BaSr3Se3Te in Pmmm, No. 47; DFT-r2SCAN; density: 4.655 g/cc; avg. NN distance rNN: 3.201 angstrom; unit cell dimension a: 4.574 angstrom; unit cell dimension b: 6.507 angstrom; lattice parameter c: 9.164 angstrom; average distance from Ba to its 6 nearest neighbors: 3.274 angstrom
Ruddlesden-Popper strontium orthotitanate, Gd substituting for Ti (Gd_Ti), 1 in 5; PET-OMat-S (machine-learned potential); ΔE_sub: 2.83 eV
In2SeS in P63mc, Ga substituting for In (site 1 of 4), 1 in 24; HSE06+D3(BJ); computed max. energy gap near EF: 1.438 eV; computed energy gap between occupied and unoccupied states: 1.438 eV
G-phase Ti6Ni7Al16, neutral Ni vacancy defect (Vac_Ni) (site 1 of 2), 29-atom cell, from the pure elements; DFT-PBEsol; energy of formation: 1.75 eV
strontium dialuminate in C2/c, No. 15, Hf substituting for Sr (Hf_Sr), 1 in 4; DFT-HSE06 (remark: doubtful); cell spin magnetic moment: 0.500 μ_B
alpha-magnesium sesquicarbide(001) surface, 5.6 Å film; HISS; VBM depth below vacuum: 3.95 eV
Mn2PAs in Pmn21, neutral As vacancy, 32-atom cell, from the pure elements; BEEF-vdW (remark: doubtful: it includes the strain energy of another functional's geometry); energy of formation: 2.13 eV
RbPb2Br5 in Fmmm, No. 69, Ga substituting for Pb (Ga_Pb), 1 in 8; MS1; cell spin magnetic moment: 1.002 μ_B; maximum site-projected spin moment: 0.352 μ_B
Mg4Au2Zn in R-3m, No. 166, Al substituting for Zn (Al_Zn), 1 in 7; DFT-r2SCAN; ΔE_sub: 0.24 eV
Hf3Zr2S8Te2 in Cm, No. 8, 2D sheet, 1 layer; rVV10; electronic density of states near the Fermi level (within about 0.2 eV): 0.157 states/eV per atom
SrIrZn2 in R-3m; MS-B86bl; electronic density of states near the Fermi level (within about 0.2 eV): 0.566 states/eV per atom; Fermi-surface average of vF: 4.261 10⁵ m/s
Ga2PAs in Pm, No. 6, S substituting for P (S_P) (site 1 of 4), 1 in 8; DFT-PBEsol (remark: doubtful); ΔE_sub: 0.36 eV
B1 lead(II) selenide, P substituting for Pb (P_Pb), 1 in 16; optB88-vdW; computed max. energy gap near EF: 0.547 eV; computed energy gap between occupied and unoccupied states: 0.000 eV [observed: undoped PbSe (Fm-3m): band gap = 0.28 eV (direct)]
In3Se(10-10) surface in R-3m, No. 166, 3.4 Å film; DFT-HSE06 (remark: doubtful); electronic density of states near the Fermi level (within about 0.2 eV): 0.300 states/eV per atom
rubidium copper trichloride in I4/mmm, No. 139, neutral O at an interstitial site (O_i), 30-atom cell; DFT-PBEsol (remark: doubtful); cell spin magnetic moment: 0.205 μ_B; maximum site-projected spin moment: 0.057 μ_B
GaAl3As3Sb(11-20) surface in P3m1, No. 156, 6.1 Å film; DFT-r2SCAN; surface energy γ: 0.68 J m-2